Computed values

compound	symmetry	case	theory	remark	result
ScInSe₂	No. 160	F replacing Se (FSe), Wyckoff position 3a (0, 0, 0.4)	r²SCAN+rVV10 with HSE06 band edges	further charges may be stable	transition level above valence band (+1/-1) 0.09 eV; transition level below conduction band (+1/-1) 0.31 eV
rock-salt yttrium(III) nitride	-	C replacing N (CN)	HSE06 hybrid DFT	-	transition level above valence band (+1/0) 0.25 eV; transition level below conduction band (+1/0) 0.84 eV; transition level above valence band (0/-1) 0.69 eV; transition level below conduction band (0/-1) 0.41 eV
ordered ZnTe₀.₂Se₀.₈	No. 119	missing Te atom (VTe)	HSE06 hybrid DFT	-	transition level above valence band (+2/0) 1.07 eV; transition level below conduction band (+2/0) 1.00 eV
Sc₂TeS₂	No. 71	N replacing Te (NTe)	HSE06 hybrid DFT	-	transition level above valence band (0/-1) 0.01 eV; transition level below conduction band (0/-1) 1.52 eV
wurtzite boron nitride	-	Si replacing N (SiN)	DD-RSH-CAM	-	transition level above valence band (0/-1) 3.25 eV; transition level below conduction band (0/-1) 4.12 eV
monoclinic gallium sesquiselenide	-	F replacing Se (FSe), Wyckoff position 4a (0.13, 0.41, 0.36)	HSE06 hybrid DFT	-	transition level above valence band (+1/-1) 1.51 eV; transition level below conduction band (+1/-1) 0.60 eV
Sr3P6O6N8	P-3	interstitial H	DD-RSH-CAM	-	transition level above valence band (+1/-1) 3.83 eV; transition level below conduction band (+1/-1) 3.54 eV
CuScHfS₄	No. 74	Mg replacing Sc (MgSc)	r²SCAN with HSE06 band edges	-	transition level above valence band (0/-1) 0.01 eV; transition level below conduction band (0/-1) 0.89 eV
BiNbO4	P-1	Bi vacancy, site 2i at 0.22 0.17 0.13	r²SCAN with HSE06 band edges	further charges may be stable	transition level above valence band (+2/+1) 0.30 eV; transition level below conduction band (+2/+1) 3.54 eV; transition level above valence band (+1/-3) 1.03 eV; transition level below conduction band (+1/-3) 2.81 eV
SrVO2(SeO3)F	Pbca	Li on Sr's site	r²SCAN with HSE06 band edges	further charges may be stable	transition level above valence band (+1/-1) 1.24 eV; transition level below conduction band (+1/-1) 3.24 eV
2H-MoTe2	P63/mmc	Pm on Mo's site	HSE06 hybrid DFT	further charges may be stable; 4f levels left out	transition level above valence band (0/-1) 0.41 eV; transition level below conduction band (0/-1) 0.80 eV
CdBeS₂	No. 33	missing Cd atom (VCd)	r²SCAN with HSE06 band edges	further charges may be stable	transition level above valence band (-1/-2) 1.38 eV; transition level below conduction band (-1/-2) 2.22 eV